| Crystal | Symmetry | Method | Bulk modulus [GPa] |
|---|---|---|---|
| Nb6V3O11 | P-3m1 | r²SCAN+U | 212 |